Calculations on Y6LuScO2 (Fm-3m) with r2SCAN meta-GGA yield an E_form of -1.2 eV per atom. With DFT-LDA, we obtain for InO2SY (#99) an E_form of -2.5 eV per atom. With HSE06 hybrid DFT, we obtain for ordered HgS0.75Se0.25 (#8) an E_form of -0.3 eV per atom. Calculations on LuInSi2O7 (C2) with DFT-LDA (remark: doubtful: it includes the strain energy of another functional's geometry) yield an E_form of -3.1 eV per atom. With DFT (PBEsol), we obtain for intermetallic Ba2AuCu (#225) an E_form of -0.3 eV per atom. With DFT (PBEsol), we obtain for NbO10Sb2Ta (#38) an E_form of -1.9 eV per atom. Calculations on the barium palladium telluride BaPdTe (#109) with N12 yield an E_form of -1.1 eV per atom. Calculations on InSSeZr (#160) with r²SCAN+SOC yield an E_form of -1.2 eV per atom. With HSE06 hybrid DFT, we obtain for the hafnium vanadium nitride Hf3VN4 (#47) an E_form of -1.7 eV per atom. With OFR2, we obtain for Ge2Ir3Pd3Si (#38) an E_form of -0.3 eV per atom. With DFT (PBEsol), we obtain for ordered Ba0.5Ca0.5As (#187) an E_form of -1.1 eV per atom. With vdW-DF2, we obtain for the cadmium gallium fluoride CdGaF6 (#148) (remark: doubtful: it includes the strain energy of another functional's geometry) an E_form of -2.2 eV per atom. With r2SCAN meta-GGA, we obtain for intermetallic LaPt3Cu2 (#191) an E_form of -0.7 eV per atom. With HSE06 hybrid DFT, we obtain for SnCd5Se5Te (P3m1) (remark: doubtful: it includes the strain energy of another functional's geometry) an E_form of -0.5 eV per atom. With BEEF-vdW, we obtain for In2SSe2 (#9) an E_form of -0.5 eV per atom. With HSE06 hybrid DFT, we obtain for HfZrZn2 (Fm-3m) an E_form of -0.2 eV per atom. Calculations on SrZn2In (F-43m) with DFT (PBEsol) yield an E_form of -0.1 eV per atom. Calculations on ordered Ba0.25Sr0.75O2 (#71) with MACE-MPA-0+D3(BJ) (machine-learned potential) yield an E_form of -2.1 eV per atom. Calculations on Al3InO4Cl4 (Fmm2) with HSE06+D3(BJ) yield an E_form of -2.3 eV per atom. Calculations on CaNPdSi (#129) with MS-PBEl yield an E_form of -0.9 eV per atom. Calculations on the potassium rubidium thallium iodide KRb3Tl2I6 (#5) with SOGGA yield an E_form of -1.3 eV per atom. Calculations on GePb9 (#160) with PET-OMat-S (machine-learned potential) yield an E_form of 0.3 eV per atom. With PET-OMAD-S (machine-learned potential), we obtain for BKN2Na2 (#139) an E_form of -0.5 eV per atom. With DFT (PBEsol), we obtain for AgGaSSe (I212121) an E_form of -0.5 eV per atom.